Computed values

- orthorhombic Sc2Cu2Zn in Immm: r2SCAN meta-GGA electron-phonon coupling constant λ 0.519, mean free path of electrons at 300 K 4.049 nm
- orthorhombic ReFeB2 in Amm2: BLYP density of states N(E) averaged over approximately E_F ± 0.2 eV 0.611 states/eV per atom, mean magnitude of the group velocity on the Fermi surface 3.304 10⁵ m/s, spin polarization near the Fermi level -40.01 %, largest atomic spin magnetic moment 1.554 μB
- rhombohedral Li4BaP2 in R-3m: r2SCAN meta-GGA density 2.817 g/cc, average nearest-neighbor distance 2.648 Å, a-axis lattice constant 4.346 Å, unit-cell parameter c 24.54 Å, average of the 7 shortest interatomic distances from the P site 2.625 Å
- orthorhombic Al2BAs3 in Imm2: DFT (PBEsol) a-axis lattice constant 3.751 Å, lattice parameter b 11.40 Å, unit-cell parameter c 5.459 Å, density 4.118 g/cc, average nearest-neighbor distance 2.212 Å, shortest Al–neighbor distance in the first coordination shell 2.422 Å
- orthorhombic V2Al in Cmcm, (010) biaxial strain, ε = +3%: HSE06 hybrid DFT (remark: without LO-TO splitting) maximum zone-center phonon frequency (no LO-TO splitting) 378 cm⁻¹
- rhombohedral Zr3C2 in R-3m: HSE06 hybrid DFT (remark: doubtful: it includes the strain energy of another functional's geometry) formation energy -0.87 eV/atom
- tetragonal BCl in P4_2/nmc, 1.5 GPa: HSE06+BSE binding energy of the first direct exciton 2.067 eV, photon energy of the first optically allowed exciton resonance 3.352 eV
- trigonal AlPGeS in P3m1: BEEF-vdW calculated energy gap 1.51 eV